Simulation summary

HSE gives ordered Cd<sub>0.5</sub>Hg<sub>0.5</sub>Se in C2/c, #15 a calculated E<sub>g</sub> of 1.6 eV.